With DFT-PBE, we obtain for AuCu3-type In$_{3}$Sc [Pm$\bar{3}$m] (under uniaxial strain of -3.6% in the [111] direction, other dimensions fixed) (remark: doubtful) an avg. Fermi velocity v$_{F}$ of 5.711 10⁵ m/s. Calculations on trigonal AgIn [P3m1] (-0.8% axial strain in the [0001] direction) with DFT (LDA) yield an avg. Fermi velocity v$_{F}$ of 9.168 10⁵ m/s. With DFT-PBEsol, we obtain for tetragonal GeSiTi$_{2}$ [P4/mmm] (under 8 GPa) (remark: doubtful) an avg. Fermi velocity v$_{F}$ of 3.818 10⁵ m/s. With DFT-PBEsol, we obtain for trigonal CNNb$_{2}$ [P3m1] ((0001) plane strained biaxially by +3%, remaining dimensions unchanged) (remark: doubtful) an avg. Fermi velocity v$_{F}$ of 3.375 10⁵ m/s and an energy difference ΔE with respect to the unstrained lattice of 28.18 meV/atom. With revPBE, we obtain for AgInSn [Cm] (-1% biaxial strain in the (010) plane) (remark: doubtful) an avg. Fermi velocity v$_{F}$ of 10.29 10⁵ m/s. Calculations on Ru3Sb [Pm-3m] (on the lattice of Ni3Sb) with DFT-PBEsol (remark: doubtful) yield an avg. Fermi velocity v$_{F}$ of 3.244 10⁵ m/s. With PBE+D3(BJ), we obtain for trigonal BrSbZn$_{2}$ [P3m1] (remark: doubtful) an avg. Fermi velocity v$_{F}$ of 3.815 10⁵ m/s. Calculations on rock-salt lanthanum antimonide [Fm$\bar{3}$m] ((001) in-plane biaxial strain of -1%) with DFT-PBEsol yield an avg. Fermi velocity v$_{F}$ of 5.158 10⁵ m/s, an energy difference ΔE with respect to the unstrained lattice of 3.697 meV/atom and an average in-plane normal stress (+ tensile, − compressive) of -1.660 GPa.